Relaxed structures from a DFT study of these cases:
- an N vacancy with added H near the interface of Al2SiO5 on GaN(0001)
- an N vacancy near the interface of Al2SiO5 on GaN(0001)

They can include metastable forms and reference structures, such as a clean host or a free molecule. Learned potentials proposed many of the starting structures, and made any amorphous part.

A periodic cell (Al30Ga75H5N74O76Si15, charge +2), relaxed in r2SCAN:
275
Lattice="11.4785 0 0 -0.4415 11.47 0 0.5053 -0.5656 23.5528" pbc="T T T"
N 3.582 0.919 0.035
N 0.985 10.128 0.04
N 0.462 1.657 0.061
N 2.695 3.953 0.08
N 8.068 5.545 0.083
N 10.271 7.837 0.056
N 7.23 8.607 0.058
N 9.373 10.864 0.09
Ga 8.447 0.703 0.531
Ga 5.379 1.494 0.494
Ga 3.635 7.528 0.548
Ga 7.561 3.735 0.576
Ga 4.508 4.508 0.572
Ga 1.407 5.281 0.62
Ga 9.872 5.996 0.608
Ga 6.693 6.823 0.635
Ga 5.839 9.832 0.575
Ga 2.805 10.551 0.6
Ga 2.239 2.187 0.693
Ga 10.692 2.996 0.672
Ga 0.572 8.322 0.652
Ga 8.934 9.072 0.733
Ga -0.338 11.373 0.724
N 8.462 0.681 2.507
N 5.39 1.444 2.483
N 7.591 3.738 2.538
N 3.613 7.556 2.544
N 5.84 9.88 2.542
N 2.287 2.188 2.625
N 10.686 2.974 2.616
N 4.508 4.493 2.551
N 1.421 5.287 2.58
N 9.822 6.032 2.574
N 6.719 6.808 2.594
N 0.555 8.326 2.591
N 2.75 10.614 2.568
N -0.353 11.374 2.647
N 8.941 9.095 2.652
Ga 6.704 0.186 3.184
Ga 3.64 0.922 3.201
Ga 8.903 2.463 3.191
Ga 5.825 3.224 3.172
Ga 2.748 3.995 3.195
Ga 11.138 4.765 3.221
Ga 8.042 5.524 3.192
Ga 4.944 6.281 3.177
Ga 1.878 7.056 3.23
Ga 10.267 7.809 3.236
Ga 7.149 8.592 3.216
Ga 4.075 9.336 3.183
Ga 0.995 10.108 3.239
Ga 9.344 10.892 3.24
Ga 0.525 1.694 3.261
N 5.829 3.226 5.138
N 4.947 6.284 5.145
N 6.71 0.187 5.152
N 3.627 0.93 5.179
N 0.532 1.692 5.218
N 8.915 2.461 5.157
N 2.744 3.988 5.171
N 11.14 4.759 5.176
N 8.043 5.524 5.158
N 1.865 7.06 5.185
N 10.26 7.828 5.192
N 7.148 8.598 5.176
N 4.071 9.35 5.158
N 0.979 10.119 5.198
N 9.354 10.893 5.193
Ga 11.561 -0.095 5.838
Ga 8.467 0.688 5.817
Ga 5.391 1.459 5.793
Ga 2.303 2.211 5.807
Ga 10.679 2.978 5.79
Ga 7.588 3.739 5.782
Ga 4.518 4.505 5.784
Ga 1.429 5.272 5.793
Ga 9.81 6.036 5.785
Ga 6.707 6.803 5.777
Ga 3.644 7.563 5.791
Ga 0.549 8.336 5.824
Ga 8.916 9.1 5.805
Ga 5.827 9.876 5.807
Ga 2.748 10.61 5.812
N 7.585 3.736 7.745
N 9.826 6.039 7.74
N 6.708 6.807 7.738
N 3.649 7.562 7.746
N 11.549 -0.099 7.823
N 8.468 0.689 7.781
N 5.365 1.472 7.763
N 2.292 2.206 7.821
N 10.69 2.979 7.755
N 4.521 4.503 7.754
N 1.436 5.275 7.758
N 0.562 8.355 7.79
N 8.921 9.101 7.769
N 5.824 9.894 7.775
N 2.737 10.608 7.807
Ga 3.631 0.916 8.336
Ga 8.044 5.533 8.327
Ga 6.687 0.223 8.422
Ga 0.498 1.692 8.388
Ga 8.921 2.48 8.373
Ga 5.829 3.235 8.436
Ga 2.768 4.02 8.371
Ga 11.148 4.763 8.354
Ga 4.953 6.283 8.399
Ga 1.894 7.065 8.376
Ga 10.262 7.831 8.363
Ga 7.146 8.593 8.377
Ga 4.081 9.323 8.418
Ga 9.321 10.872 8.449
Ga 0.973 10.13 8.465
N 8.949 2.499 10.326
N 11.178 4.758 10.332
N 8.077 5.549 10.265
N 1.913 7.061 10.322
N 10.296 7.831 10.308
N 7.127 8.592 10.327
N 6.632 0.296 10.361
O 3.512 0.874 10.362
N 0.494 1.687 10.401
N 5.835 3.239 10.402
N 2.777 4.003 10.37
N 4.951 6.263 10.367
N 4.084 9.302 10.375
N 0.961 10.161 10.511
N 9.276 10.875 10.452
Ga 2.257 2.238 10.797
Ga 9.833 6.058 10.845
Ga 7.617 3.783 10.911
Ga 1.451 5.315 10.913
Ga 6.725 6.793 10.897
Ga 0.569 8.298 10.944
Ga 5.843 9.923 10.934
Ga 8.396 0.762 11.003
Ga 10.669 3.016 10.965
Ga 8.89 9.025 11.03
Ga 11.462 -0.081 11.058
Ga 4.551 4.513 11.051
Ga 3.662 7.519 11.114
Ga 2.78 10.48 11.121
Ga 5.42 1.517 11.373
H 8.976 8.617 12.509
O 6.053 10.412 12.646
O 7.87 3.894 12.734
O 9.889 5.808 12.73
O 6.868 6.425 12.696
O 8.512 1.227 12.843
O 2.121 2.467 12.797
H 2.018 3.447 12.848
O 0.963 8.07 12.751
O 3.328 10.273 12.85
O 11.002 3.18 12.949
O 4.29 4.114 12.948
O 1.31 5.316 12.876
O 3.619 7.049 12.892
O 11.137 0.35 12.955
Al 11.183 4.887 13.471
Al 8.274 5.528 13.476
Al 0.503 1.802 13.58
Al 4.121 2.218 13.551
Al 2.219 6.621 13.799
Al 9.533 0.218 13.873
Al 8.253 2.643 13.986
O 8.209 10.158 14.028
Si 6.507 10.131 14.126
Si 0.57 8.757 14.166
Al 6.375 7.033 14.309
Si 2.854 10.751 14.305
O 3.356 0.875 14.35
O 1.317 10.166 14.38
Si 4.341 4.723 14.495
O 10.515 8.79 14.484
O 6.079 8.669 14.639
O 8.172 6.982 14.661
O 8.841 4.327 14.837
Al 8.845 8.624 14.847
O 6.812 2.488 14.91
O 5.596 5.596 14.891
O 4.097 3.198 15.135
O 2.998 5.482 15.108
O 1.223 7.519 15.084
O 6.517 -0.251 15.197
O 9.388 1.367 15.22
O 0.67 1.653 15.233
O 11.204 5.287 15.243
O 3.543 10.341 15.783
Si 9.811 4.778 16.033
Al 0.136 6.787 16.429
O 8.663 9.354 16.369
Si 6.577 2.46 16.48
Al 1.086 0.821 16.623
Al 5.632 -0.34 16.668
O 5.24 1.532 16.812
Al 3.595 2.459 16.803
O 0.77 10.57 16.846
O 10.177 3.418 16.854
O 1.822 3.507 16.949
O 9.665 6.131 16.914
Al 9.454 1.565 17.014
Al 2.821 5.093 16.992
O 6.587 3.908 17.153
O 2.711 0.98 17.267
O 7.693 1.612 17.4
O 1.465 6.182 17.432
O 11.155 8.161 17.39
Al 2.665 10.625 17.36
Al 0.299 3.258 17.731
O 3.884 6.629 17.692
O 6.716 6.8 17.715
O 6.533 10.15 17.749
O 4.027 3.93 17.764
Si 8.15 9.751 17.798
O 11.323 1.416 17.852
Si 0.379 9.44 17.97
O 9.353 -0.198 18.153
Al 8.43 6.747 18.239
O 2.015 9.067 18.195
O 4.209 10.8 18.189
Si 5.328 6.918 18.517
Al 2.411 7.34 18.482
Al 5.605 4.114 18.58
O 8.467 8.479 18.757
Al 10.708 0.197 19.237
O 9.179 2.527 19.179
O 11.342 4.097 19.177
O 8.843 5.29 19.231
Al 5.44 10.072 19.217
O 11.203 10.238 19.172
Al 7.546 1.729 19.327
O 4.962 8.322 19.253
O 5.404 5.607 19.538
O 6.222 2.832 19.602
Si 9.754 4.041 19.611
O 7.084 0.091 19.951
O 2.044 6.95 20.072
O 10.655 0.914 20.902
O 5.34 10.033 21.076
O 10.08 3.727 21.234
O 1.717 -0.393 21.289
O 7.72 2.017 21.273
O 1.421 2.551 21.286
O 2.316 4.721 21.307
O 9.361 7.315 21.282
O 6.345 7.515 21.346
O 8.035 9.86 21.326
O 4.628 2.643 21.387
O 11.678 5.981 21.443
O 0.227 8.622 21.44
O 2.922 9.038 21.361
Si 6.262 2.95 21.49
Al 0.442 4.213 21.539
O 6.717 4.493 21.482
Al 5.681 5.884 21.513
Si 2.443 6.344 21.505
O 4.062 6.679 21.492
Si 6.75 10.805 21.472
Al 4.603 8.447 21.55
Al 9.443 2.099 21.65
Al 7.919 8.15 21.718
Al 0.829 0.981 21.756
Al 3.054 3.199 21.783
Si 10.848 7.296 21.844
Si 1.506 9.575 21.815
H 4.034 0.347 22.567
H 8.522 4.987 22.615
H 9.879 10.224 22.623
N 7.176 -0.34 23.249
N 6.326 2.684 23.396
N 2.308 6.513 23.364
N 9.458 1.917 23.497
N 11.678 4.15 23.497
N 5.474 5.713 23.529
N 4.621 8.735 23.505

A periodic cell (Al30Ga75H5N74O76Si15, charge +2), relaxed in r2SCAN:
275
Lattice="11.4785 0 0 -0.4415 11.47 0 0.5053 -0.5656 23.5528" pbc="T T T"
N 3.594 0.915 0.031
N 0.473 1.653 0.049
N 10.283 7.833 0.049
N 0.998 10.124 0.032
N 2.703 3.95 0.079
N 8.079 5.542 0.08
N 7.241 8.602 0.057
N 9.386 10.861 0.083
Ga 8.461 0.702 0.523
Ga 5.391 1.49 0.493
Ga 3.647 7.525 0.542
Ga 7.571 3.731 0.57
Ga 4.515 4.505 0.573
Ga 1.417 5.277 0.619
Ga 9.883 5.993 0.602
Ga 6.704 6.816 0.632
Ga 0.584 8.32 0.645
Ga 5.851 9.829 0.57
Ga 2.818 10.547 0.59
Ga 2.25 2.182 0.687
Ga 10.703 2.992 0.66
Ga 8.949 9.067 0.724
Ga -0.323 11.37 0.713
N 8.48 0.673 2.502
N 5.407 1.436 2.483
N 7.604 3.73 2.532
N 3.629 7.544 2.54
N 5.856 9.87 2.539
N 2.304 2.18 2.62
N 10.704 2.967 2.606
N 4.522 4.484 2.554
N 1.438 5.279 2.579
N 9.836 6.024 2.57
N 6.733 6.794 2.592
N 0.572 8.318 2.586
N 8.961 9.083 2.641
N 2.766 10.607 2.559
N -0.332 11.367 2.636
Ga 6.721 0.177 3.175
Ga 3.656 0.913 3.196
Ga 8.921 2.46 3.177
Ga 5.84 3.216 3.17
Ga 2.764 3.986 3.196
Ga 11.155 4.757 3.215
Ga 8.059 5.513 3.189
Ga 4.957 6.27 3.178
Ga 1.893 7.047 3.228
Ga 10.286 7.799 3.23
Ga 7.17 8.578 3.2
Ga 4.086 9.326 3.171
Ga 1.014 10.1 3.232
Ga 9.367 10.879 3.221
Ga 0.542 1.686 3.253
N 8.937 2.46 5.141
N 5.846 3.212 5.141
N 4.08 9.333 5.144
N 6.733 0.17 5.152
N 3.647 0.918 5.175
N 0.554 1.681 5.21
N 2.765 3.975 5.174
N 11.162 4.75 5.169
N 8.063 5.505 5.159
N 4.962 6.267 5.152
N 1.884 7.048 5.185
N 10.283 7.813 5.186
N 7.176 8.572 5.158
N 1.005 10.107 5.193
N 9.387 10.871 5.17
Ga 11.589 -0.107 5.828
Ga 8.514 0.678 5.766
Ga 5.406 1.446 5.788
Ga 2.324 2.197 5.811
Ga 10.704 2.97 5.783
Ga 7.603 3.722 5.783
Ga 4.534 4.487 5.796
Ga 1.449 5.259 5.795
Ga 9.832 6.023 5.781
Ga 6.727 6.783 5.771
Ga 3.658 7.55 5.792
Ga 0.57 8.326 5.823
Ga 8.94 9.084 5.792
Ga 5.843 9.836 5.762
Ga 2.771 10.601 5.814
N 8.543 0.678 7.718
N 10.716 2.973 7.744
N 9.846 6.026 7.737
N 6.726 6.778 7.735
N 5.841 9.828 7.721
N 11.584 -0.111 7.81
N 5.403 1.434 7.778
N 2.321 2.19 7.814
N 7.593 3.71 7.758
N 4.542 4.471 7.779
N 1.458 5.262 7.758
N 3.665 7.55 7.752
N 0.584 8.346 7.79
N 8.942 9.084 7.76
N 2.768 10.604 7.811
Ga 6.775 0.144 8.232
Ga 8.069 5.512 8.322
Ga 3.653 0.91 8.379
Ga 0.525 1.684 8.387
Ga 8.952 2.465 8.356
Ga 2.774 3.996 8.393
Ga 11.17 4.753 8.358
Ga 4.966 6.266 8.394
Ga 1.908 7.049 8.384
Ga 10.287 7.817 8.362
Ga 7.17 8.56 8.361
Ga 4.095 9.313 8.422
Ga 9.365 10.853 8.429
Ga 5.844 3.198 8.46
Ga 1.003 10.123 8.469
N 6.824 0.13 10.161
H 6.023 0.743 10.283
N 8.964 2.497 10.31
N 11.189 4.758 10.332
N 8.098 5.536 10.258
N 1.922 7.054 10.327
N 10.319 7.826 10.312
N 7.147 8.562 10.319
O 3.541 0.898 10.383
N 0.49 1.684 10.371
N 2.77 3.99 10.382
N 4.955 6.269 10.365
N 4.089 9.323 10.397
N 9.303 10.859 10.433
N 5.84 3.223 10.488
N 0.992 10.169 10.509
Ga 2.232 2.234 10.897
Ga 7.656 3.784 10.923
Ga 9.854 6.053 10.857
Ga 6.741 6.767 10.883
Ga 0.595 8.309 10.946
Ga 5.865 9.864 10.929
Ga 8.464 0.762 10.985
Ga 10.691 3.015 10.967
Ga 1.457 5.305 10.956
Ga 8.915 9.014 11.018
Ga 11.487 -0.079 11.052
Ga 4.501 4.555 11.069
Ga 3.658 7.53 11.115
Ga 2.803 10.545 11.15
Ga 5.293 1.89 11.826
H 8.948 8.595 12.497
O 6.036 10.608 12.566
O 7.869 3.885 12.745
O 9.878 5.8 12.74
O 6.854 6.385 12.674
O 8.481 1.238 12.816
O 2.098 2.171 12.763
O 1 8.158 12.758
O 11.102 0.349 12.93
O 10.998 3.181 12.936
O 1.258 5.434 12.869
O 3.613 7.09 12.899
O 3.332 10.494 12.899
O 4.168 4.158 12.973
Al 0.524 1.792 13.543
Al 11.194 4.88 13.473
Al 8.265 5.53 13.486
Al 3.633 2.338 13.702
Al 9.519 0.227 13.839
Al 2.18 6.693 13.79
Al 8.255 2.643 14.006
Si 6.455 10.197 14.046
O 8.156 10.187 13.969
Al 6.341 7.059 14.249
Si 0.547 8.822 14.168
O 5.997 8.708 14.425
O 10.481 8.903 14.417
O 1.318 10.211 14.409
Si 2.842 10.818 14.391
Si 4.282 4.796 14.507
O 8.134 7.026 14.632
O 3.342 0.926 14.65
Al 8.818 8.665 14.789
O 6.811 2.509 14.925
O 8.816 4.349 14.85
O 5.564 5.639 14.876
O 2.958 5.575 15.125
O 1.154 7.562 15.083
O 6.467 -0.253 15.18
O 9.352 1.381 15.185
O 0.627 1.644 15.219
O 3.992 3.298 15.202
O 11.195 5.282 15.251
O 3.533 10.317 15.844
Si 9.801 4.785 16.036
O 8.611 9.379 16.316
Al 0.115 6.798 16.435
Si 6.556 2.482 16.487
Al 1.082 0.839 16.617
Al 5.599 -0.333 16.668
O 5.222 1.552 16.825
Al 3.571 2.459 16.852
O 10.145 3.42 16.86
O 9.653 6.145 16.908
O 0.763 10.588 16.862
Al 9.44 1.557 16.98
O 1.786 3.518 16.952
Al 2.79 5.1 17.002
O 6.537 3.929 17.16
O 2.673 1 17.36
O 7.688 1.644 17.403
O 1.445 6.205 17.444
O 11.127 8.186 17.375
Al 2.648 10.646 17.422
Al 0.269 3.26 17.737
O 3.873 6.64 17.709
O 6.702 6.818 17.716
O 6.511 10.162 17.73
O 11.296 1.425 17.841
O 3.979 3.934 17.821
Si 8.13 9.765 17.758
Si 0.356 9.453 17.975
O 9.343 -0.186 18.107
Al 8.417 6.761 18.23
O 1.988 9.078 18.226
O 4.203 10.827 18.223
Si 5.319 6.928 18.526
Al 2.398 7.352 18.493
Al 5.573 4.115 18.601
O 8.464 8.501 18.72
Al 10.686 0.209 19.219
O 9.164 2.542 19.223
O 11.325 4.106 19.183
O 8.834 5.309 19.232
Al 5.447 10.087 19.221
O 11.168 10.243 19.176
Al 7.539 1.737 19.326
O 4.965 8.334 19.269
O 5.406 5.617 19.547
O 6.213 2.832 19.609
Si 9.739 4.06 19.626
O 7.105 0.086 19.939
O 2.051 6.953 20.085
O 10.653 0.919 20.89
O 5.354 10.044 21.082
O 10.074 3.744 21.247
O 1.72 -0.395 21.279
O 7.706 2.001 21.285
O 1.419 2.552 21.281
O 2.325 4.719 21.307
O 9.371 7.325 21.273
O 6.358 7.515 21.344
O 8.048 9.862 21.327
O 4.628 2.63 21.395
O 11.678 5.976 21.437
O 0.241 8.619 21.433
O 2.938 9.049 21.355
Si 6.26 2.943 21.497
Al 0.443 4.213 21.536
O 6.719 4.486 21.484
Al 5.693 5.883 21.512
Si 2.459 6.339 21.51
O 4.074 6.682 21.497
Al 4.617 8.45 21.537
Si 6.765 10.811 21.471
Al 9.438 2.106 21.63
Al 0.828 0.978 21.741
Al 7.929 8.152 21.719
Al 3.055 3.194 21.781
Si 10.858 7.296 21.836
Si 1.518 9.575 21.806
H 4.05 0.347 22.562
H 8.536 4.982 22.612
H 9.892 10.22 22.616
N 7.189 -0.342 23.25
N 6.331 2.682 23.401
N 2.319 6.508 23.364
N 9.467 1.915 23.484
N 11.689 4.149 23.495
N 5.485 5.708 23.528
N 4.634 8.732 23.5

A periodic cell (Al30Ga75H5N74O76Si15), relaxed in r2SCAN:
275
Lattice="11.4785 0 0 -0.4415 11.47 0 0.5053 -0.5656 23.5528" pbc="T T T"
N 3.585 0.934 0.022
N 7.233 8.617 0.045
N 0.993 10.148 0.032
N 0.464 1.673 0.052
N 2.694 3.976 0.079
N 8.07 5.565 0.072
N 10.28 7.859 0.061
N 9.377 10.882 0.075
Ga 8.457 0.735 0.509
Ga 5.381 1.509 0.496
Ga 7.566 3.747 0.549
Ga 3.635 7.545 0.55
Ga 10.682 3.015 0.644
Ga 4.506 4.53 0.577
Ga 1.412 5.309 0.624
Ga 9.871 6.018 0.61
Ga 6.692 6.838 0.629
Ga 5.844 9.842 0.575
Ga 2.814 10.567 0.594
Ga 2.24 2.204 0.682
Ga 0.582 8.345 0.657
Ga 8.932 9.092 0.726
Ga -0.335 11.387 0.713
N 8.463 0.699 2.484
N 5.391 1.459 2.471
N 7.588 3.754 2.512
N 4.509 4.515 2.542
N 3.612 7.577 2.539
N 5.84 9.892 2.537
N 2.283 2.208 2.603
N 10.676 2.995 2.583
N 1.417 5.316 2.57
N 9.817 6.055 2.566
N 6.717 6.822 2.583
N 0.557 8.35 2.588
N 8.941 9.111 2.64
N 2.752 10.63 2.55
N -0.352 11.384 2.626
Ga 6.705 0.201 3.177
Ga 3.637 0.938 3.188
Ga 0.512 1.711 3.23
Ga 8.898 2.481 3.174
Ga 5.824 3.24 3.163
Ga 2.745 4.02 3.174
Ga 11.134 4.782 3.208
Ga 8.039 5.537 3.186
Ga 4.941 6.302 3.178
Ga 1.878 7.08 3.235
Ga 10.271 7.83 3.235
Ga 7.15 8.605 3.212
Ga 4.07 9.358 3.192
Ga 1.003 10.132 3.244
Ga 9.345 10.909 3.228
N 6.703 0.196 5.138
N 3.614 0.954 5.137
N 8.903 2.476 5.127
N 5.819 3.239 5.119
N 2.736 4.027 5.12
N 11.132 4.776 5.15
N 8.038 5.532 5.144
N 4.939 6.309 5.136
N 0.506 1.706 5.163
N 1.863 7.089 5.178
N 10.268 7.845 5.182
N 7.151 8.604 5.162
N 4.059 9.376 5.158
N 0.994 10.144 5.192
N 9.356 10.902 5.171
Ga 2.281 2.244 5.745
Ga 11.568 -0.077 5.828
Ga 8.469 0.7 5.794
Ga 5.364 1.466 5.79
Ga 10.668 2.992 5.771
Ga 7.577 3.744 5.776
Ga 4.502 4.521 5.767
Ga 1.42 5.295 5.778
Ga 9.808 6.051 5.778
Ga 6.702 6.81 5.774
Ga 3.638 7.589 5.806
Ga 0.555 8.369 5.838
Ga 8.92 9.111 5.799
Ga 5.824 9.877 5.798
Ga 2.755 10.662 5.855
N 8.479 0.689 7.742
N 5.333 1.458 7.735
N 2.222 2.29 7.66
N 10.657 2.998 7.717
N 7.568 3.731 7.731
N 4.498 4.515 7.719
N 1.411 5.315 7.722
N 9.816 6.054 7.722
N 6.699 6.799 7.726
N 11.566 -0.09 7.791
N 3.643 7.585 7.756
N 0.573 8.394 7.794
N 8.929 9.1 7.75
N 5.828 9.866 7.751
N 2.765 10.69 7.835
Ga 6.687 0.205 8.343
Ga 0.493 1.72 8.348
Ga 2.726 4.039 8.347
Ga 11.138 4.77 8.34
Ga 8.04 5.527 8.313
Ga 8.913 2.475 8.37
Ga 5.789 3.219 8.393
Ga 4.94 6.279 8.396
Ga 1.88 7.079 8.383
Ga 10.279 7.838 8.366
Ga 7.16 8.578 8.366
Ga 4.069 9.361 8.446
Ga 9.347 10.875 8.423
Ga 3.533 1.076 8.494
Ga 1.022 10.177 8.509
N 8.069 5.501 10.243
N 6.732 0.174 10.26
N 0.502 1.688 10.311
N 8.949 2.473 10.33
N 5.765 3.121 10.342
N 2.728 4.019 10.313
N 11.163 4.748 10.293
N 1.897 7.044 10.323
N 10.337 7.807 10.304
N 7.193 8.52 10.313
N 4.953 6.199 10.37
N 4.138 9.232 10.404
N 9.336 10.844 10.405
N 1.089 10.208 10.531
Ga 2.394 2.111 10.626
Ga 7.556 3.732 10.844
Ga 9.834 6.027 10.845
Ga 10.714 2.991 10.95
Ga 1.428 5.277 10.932
Ga 6.729 6.737 10.897
Ga 0.62 8.356 10.937
Ga 5.918 9.833 10.898
Ga 11.535 -0.07 11.021
Ga 8.454 0.701 10.957
Ga 4.492 4.421 11.011
Ga 3.649 7.463 11.045
Ga 8.952 9.005 11.012
Ga 5.286 1.198 11.055
Ga 3.093 10.646 11.283
H 9.054 8.667 12.503
O 2.313 2.013 12.562
O 6.023 10.382 12.609
O 7.607 3.819 12.695
O 9.82 5.663 12.701
O 6.85 6.38 12.691
O 8.394 1.077 12.838
O 5.512 1.844 12.832
O 0.888 8.162 12.758
O 11.133 0.349 12.887
O 11.153 3.137 12.858
O 4.133 4.173 12.896
O 1.218 5.432 12.852
O 3.518 7.253 12.923
H 3.561 8.711 13.205
O 3.492 9.748 13.219
Al 0.71 1.751 13.406
Al 7.161 2.259 13.41
Al 3.872 2.137 13.534
Al 11.168 4.805 13.473
Al 8.218 5.408 13.488
Al 2.148 6.608 13.812
Al 9.559 0.177 13.88
O 8.144 10.102 14.033
Si 6.454 10.072 14.101
Si 0.521 8.781 14.194
Al 6.368 6.989 14.305
O 3.578 0.644 14.37
Si 4.271 4.681 14.443
O 1.334 10.153 14.47
Si 2.916 10.572 14.509
O 8.137 7.01 14.636
O 5.949 8.613 14.571
O 10.482 8.865 14.552
O 5.542 5.541 14.845
O 8.755 4.464 14.878
Al 8.812 8.622 14.863
O 0.959 1.715 15.082
O 7.17 2.35 15.09
O 4.026 3.147 15.09
O 2.961 5.478 15.097
O 1.158 7.509 15.083
O 6.441 -0.336 15.199
O 11.206 5.23 15.255
O 9.844 0.735 15.472
Si 9.775 4.747 16.017
O 3.546 10.222 15.999
Al 0.081 6.752 16.445
O 8.566 9.216 16.433
Al 1.048 0.822 16.503
Si 6.685 2.43 16.569
Al 5.615 -0.359 16.713
O 5.298 1.539 16.832
Al 3.609 2.451 16.782
O 10.126 3.358 16.84
O 9.712 6.108 16.949
O 0.76 10.595 16.907
Al 9.499 1.371 16.999
O 1.797 3.527 16.996
Al 2.79 5.086 16.976
O 2.689 0.997 17.237
O 6.636 3.893 17.197
O 1.461 6.202 17.425
O 11.156 8.159 17.407
O 7.775 1.587 17.521
Al 2.642 10.68 17.499
Al 0.249 3.245 17.713
O 4.046 3.94 17.716
O 3.882 6.646 17.689
O 6.704 6.798 17.713
Si 8.127 9.709 17.849
O 6.513 10.152 17.792
O 11.327 1.397 17.857
Si 0.373 9.435 17.992
O 9.365 -0.275 18.225
Al 8.428 6.745 18.219
O 2.006 9.084 18.251
O 4.202 10.886 18.304
Si 5.318 6.928 18.517
Al 2.403 7.35 18.463
Al 5.601 4.115 18.577
O 8.431 8.45 18.838
Al 10.743 0.169 19.248
O 11.314 4.12 19.153
O 11.214 10.2 19.226
O 8.815 5.312 19.256
O 4.964 8.331 19.27
Al 5.435 10.091 19.26
Al 7.545 1.735 19.386
O 9.171 2.546 19.408
O 5.389 5.61 19.538
O 6.206 2.833 19.618
Si 9.754 4.092 19.649
O 7.096 0.092 19.986
O 2.059 6.965 20.059
O 10.679 0.917 20.899
O 5.354 10.033 21.108
O 1.743 -0.364 21.286
O 7.673 2.005 21.329
O 1.417 2.574 21.295
O 10.114 3.816 21.277
O 2.325 4.734 21.305
O 9.384 7.307 21.297
O 6.351 7.511 21.343
O 8.046 9.863 21.347
O 4.61 2.627 21.397
O 0.234 8.652 21.447
O 2.931 9.056 21.355
Si 6.24 2.95 21.509
O 6.695 4.493 21.487
Al 5.668 5.889 21.508
O 0.268 6.027 21.466
Si 2.422 6.361 21.501
O 4.052 6.69 21.496
Al 4.606 8.447 21.548
Si 6.763 10.81 21.497
Al 9.438 2.149 21.552
Al 0.456 4.241 21.567
Al 7.929 8.146 21.699
Al 0.831 0.998 21.753
Al 3.05 3.214 21.787
Si 1.519 9.6 21.811
Si 10.869 7.323 21.857
H 4.042 0.365 22.555
H 8.536 5.014 22.605
H 9.879 10.239 22.609
N 7.181 -0.328 23.261
N 9.462 1.942 23.435
N 6.312 2.704 23.406
N 2.312 6.535 23.367
N 11.686 4.179 23.505
N 5.472 5.731 23.525
N 4.626 8.747 23.501
